We ran HSE06 on Sr on Zr's site in monoclinic ZrO2 (P21/c) (net spin 2 μB at charge +2 and 1 μB at charge +1, in a metastable form at charge +1) (remark: the same atoms are lower as another defect; such values missed their lab check) and found that its accepting-mode phonon energy ħΩ for charge state +2, along the +2/+1 configuration coordinate is 33 meV, its lattice relaxation energy in charge state +1, starting from the relaxed structure of charge state +2 is 1.39 eV, its Huang–Rhys factor S for relaxation in charge state +1 from the geometry of charge state +2 is 34, its accepting-mode phonon energy ħΩ for charge state +1, along the +2/+1 configuration coordinate is 37 meV and its emission FWHM at 0 K for electron capture in charge state +2 is 0.61 eV. When Mg_Al in alpha-Al2O3 (R-3c) (total spin moment of 2 μB in the +1 charge state and 1 μB in the 0 charge state) is calculated with HSE06 (remark: such values missed their lab check), the accepting-mode phonon energy ħΩ for charge state +1, along the +1/0 configuration coordinate is 48 meV, the lattice relaxation energy in charge state 0, starting from the relaxed structure of charge state +1 is 1.50 eV, the Huang–Rhys factor S for relaxation in charge state 0 from the geometry of charge state +1 is 22 and the accepting-mode phonon energy ħΩ for charge state 0, along the +1/0 configuration coordinate is 60 meV. We ran HISS on Te_i in cubic CdTe (total spin moment of 0 μB in the +2 charge state and 1 μB in the +1 charge state) (remark: the same atoms are lower as another defect; one vibration describes it poorly; such values missed their lab check) and found that its accepting-mode phonon energy ħΩ for charge state +2, along the +2/+1 configuration coordinate is 12 meV, its Huang–Rhys factor S for relaxation in charge state +1 from the geometry of charge state +2 is 110 and its accepting-mode phonon energy ħΩ for charge state +1, along the +2/+1 configuration coordinate is 13 meV. We ran r²SCAN on the N_O–H_i center in ZnGaInO4 (P2/m) (cation-ordered structure, O site coordinated by 2 Ga + 2 Zn, average distance 2.03 Å, total magnetic moment 1 μB for q = +1 and 0 μB for q = 0, metastable configuration for q = 0) (remark: one charge is never the lowest (negative U); the pair isn't bound at some charges; such values missed their lab check) and found that its accepting-mode phonon energy ħΩ for charge state +1, along the +1/0 configuration coordinate is 20 meV, its lattice relaxation energy in charge state 0, starting from the relaxed structure of charge state +1 is 1.05 eV, its Huang–Rhys factor S for relaxation in charge state 0 from the geometry of charge state +1 is 38 and its accepting-mode phonon energy ħΩ for charge state 0, along the +1/0 configuration coordinate is 23 meV.